Simulation summary

DFT (LDA) gives a sheet of Bi3Se4 in R-3m (1 layer) a cleavage energy of 0.25 J/m^2.
MACE-MPA-0+D3(BJ) (machine-learned potential) predicts that a sheet of Sn4SeS7 in P3m1 (2 layers) has a cleavage energy of 0.35 J/m^2.
rev-vdW-DF2 predicts that a freestanding sheet of BN in P6̄m2 (3L) has a cleavage energy of 0.38 J/m^2.
DFT (LDA) gives a freestanding sheet of BiAlS₃ in P3m1 (3L) a cleavage energy of 0.32 J/m^2.
optB88-vdW gives a sheet of rhombohedral Sb2Se3 in R-3m (1 layer) (remark: doubtful: it includes the strain energy of another functional's geometry) a cleavage energy of 0.36 J/m^2.
PBE+D3(BJ) gives a sheet of BiSbSeTe2 in R3m (3 layers) a cleavage energy of 0.45 J/m^2.
r²SCAN+rVV10 gives a freestanding sheet of molybdomenite (PbSeO₃) (2L) a cleavage energy of 0.90 J/m^2.
rev-vdW-DF2 predicts that a sheet of 1T-TiTe2 in P-3m1 (1 layer) has a cleavage energy of 0.42 J/m^2.
PET-OMAD-S+D3(BJ) (machine-learned potential) predicts that a freestanding sheet of InGaSSe in R3m (1L) has a cleavage energy of 0.47 J/m^2.
r²SCAN+D4 gives a sheet of InGaSe2 in P63mc (2 layers) a cleavage energy of 0.22 J/m^2.
DFT (LDA) predicts that a freestanding sheet of 3R-ZnIn₂S₄ (1L) has a cleavage energy of 0.60 J/m^2.
PET-MAD-S 1.6+D3(BJ) (machine-learned potential) predicts that a freestanding sheet of Sb₄S₃Te₃ in Cm (1L) has a cleavage energy of 0.31 J/m^2.